Calculated properties

Formula, Space group, Functional, Maximum local magnetic moment [μB], Magnetic polarization J [T], Magnitude of the spin polarization at the Fermi level [%], Energy advantage of parallel spin alignment over the best alternative arrangement [meV per magnetic atom]
Mn₂Fe₂NiIr₃, P4mm, r2SCAN meta-GGA, 3.77, 0.03, 28, -29